Computed values

v2-sregTM predicts that vanadium(II) selenide (P63/mmc) (under biaxial strain of -1.2% in the (10-10) plane) (remark: not the ground state) has an average DOS within approximately ±0.2 eV of the Fermi level of 0.421 states/eV per atom, a mean Fermi speed of 3.198 10⁵ m/s, a degree of spin polarisation around E_F of 10.37 % and a maximum spin magnetic moment on a single atom of 2.413 Bohr magnetons.

rSCAN predicts that Mn2NiAl3 (P4/mmm) has an average DOS within approximately ±0.2 eV of the Fermi level of 0.440 states/eV per atom, a degree of spin polarisation around E_F of -12.39 % and a maximum spin magnetic moment on a single atom of 2.884 Bohr magnetons.

r2SCAN gives SbB4P5 (R3m) an average DOS within approximately ±0.2 eV of the Fermi level of 0.093 states/eV per atom.

r2SCAN predicts that TiW2TaSi4 (Pmm2) (remark: doubtful) has an average DOS within approximately ±0.2 eV of the Fermi level of 0.384 states/eV per atom.

LDA gives UCo4In (F-43m) an average DOS within approximately ±0.2 eV of the Fermi level of 1.303 states/eV per atom and a maximum spin magnetic moment on a single atom of 0.000 Bohr magnetons.

HSE06 gives Au3Mg (I4/mmm) (+2% uniaxial strain along [001]) an average DOS within approximately ±0.2 eV of the Fermi level of 0.249 states/eV per atom, a mean Fermi speed of 13.69 10⁵ m/s, an E_strained − E_unstrained of 1.116 meV/atom and a stress along the uniaxial loading direction (positive for tension) of 1.093 GPa.

PBEsol+SOC predicts that ordered CeSeBr0.5Cl0.5 (P-4m2) has an average DOS within approximately ±0.2 eV of the Fermi level of 2.773 states/eV per atom, a maximum spin magnetic moment on a single atom of 0.866 Bohr magnetons and a maximum absolute local orbital moment of 1.071 Bohr magnetons.

rev-vdW-DF2 gives TaS2 (R-3m) (+2.4% uniaxial strain along [11-20]) an average DOS within approximately ±0.2 eV of the Fermi level of 0.532 states/eV per atom, an E_strained − E_unstrained of 5.058 meV/atom and a stress along the uniaxial loading direction (positive for tension) of 3.448 GPa.

HSE06 predicts that Hf2NbAl (Cmcm) has an average DOS within approximately ±0.2 eV of the Fermi level of 0.551 states/eV per atom.

r2SCAN gives CuInSn6 (R-3) an average DOS within approximately ±0.2 eV of the Fermi level of 0.470 states/eV per atom.

WC gives ZnMnGe (P4/nmm) (on the lattice of MgMnGe) an average DOS within approximately ±0.2 eV of the Fermi level of 0.499 states/eV per atom, a degree of spin polarisation around E_F of -38.70 % and a maximum spin magnetic moment on a single atom of 2.414 Bohr magnetons.

PBEsol gives HfTaNbWC4 (Cm) an average DOS within approximately ±0.2 eV of the Fermi level of 0.307 states/eV per atom.

PBEsol predicts that IrCu4Ag (P3m1) (uniaxial ε_[11-20] = +3%, ε_⊥ = 0) (remark: doubtful: the average over energy may be far from the value at the Fermi level itself, and can even change the other way) has an average DOS within approximately ±0.2 eV of the Fermi level of 0.552 states/eV per atom.

BLYP predicts that TaNiCo4 (F-43m) (at the lattice parameters of TaIrCo4) has an average DOS within approximately ±0.2 eV of the Fermi level of 1.757 states/eV per atom, a degree of spin polarisation around E_F of -67.14 % and a maximum spin magnetic moment on a single atom of 1.016 Bohr magnetons.

AM05 gives Ba2NbMoO6 (Fm-3m) (at 20 gigapascals) (remark: not the ground state; doubtful: the k-mesh, or the interpolation on it, may be too coarse) an average DOS within approximately ±0.2 eV of the Fermi level of 0.305 states/eV per atom.

HSE06 gives Fe4ZnGa3 (R-3m) (-2.4% uniaxial strain parallel to [1-100]) an average DOS within approximately ±0.2 eV of the Fermi level of 0.243 states/eV per atom, a degree of spin polarisation around E_F of -24.41 % and a maximum spin magnetic moment on a single atom of 2.670 Bohr magnetons.